In2AgLiSe4 in I-4, (100)-plane biaxial strain: +1% by DFT (PBEsol) -> electron effective mass 0.10 mₑ
TiMgN2 in P3m1 by DFT (PBEsol) (remark: doubtful) -> electron effective mass 1.10 mₑ
H4PbNCl3 in R3 by DFT-LDA -> electron effective mass 0.50 mₑ
CsRbF4 in I41/amd by DFT (PBEsol) (remark: doubtful) -> electron effective mass 3.65 mₑ
LaNaCs2F6 in I4/m, same cell size and shape as Rb2NaLaF6 by HSE06 hybrid DFT -> electron effective mass 0.45 mₑ
Ca4SbBr5 in C2/m, -1.5% [010] uniaxial strain by DFT (PBEsol) -> electron effective mass 0.43 mₑ
HfSiO4 in Cmmm, (010) in-plane biaxial strain of +2.4%, no out-of-plane cell relaxation by DFT (PBEsol) -> electron effective mass 0.46 mₑ
SrRaSTe in R3m by MS1 -> electron effective mass 0.43 mₑ
Zn2MgCl6 in C2/m, (001)-plane biaxial strain: -0.75% by r2SCAN+rVV10 -> electron effective mass 0.45 mₑ
MgZnO2 in Cm, -1.6% biaxial strain in the (001) plane by DFT (PBEsol) -> electron effective mass 0.26 mₑ
LaMgNO in Pca21 by OFR2 (remark: doubtful) -> electron effective mass 1.19 mₑ
C2H4N2Se2 in P21/c, at 0.5 GPa by rVV10 -> electron effective mass 1.17 mₑ
C10H8Br2Cl2N2Pd in P-1, under 1 GPa by r2SCAN+D3(BJ) (remark: doubtful) -> electron effective mass 6.94 mₑ
C16H22Br6F2N2Si in P-1 by r2SCAN+D3(BJ) -> electron effective mass 2.29 mₑ
MgGeO3 in P21/m by optB88-vdW -> electron effective mass 0.37 mₑ
ordered Mg0.6Hg0.4Se in I-4m2, (001)-plane biaxial strain: +1.5% by DFT-LDA -> electron effective mass 0.09 mₑ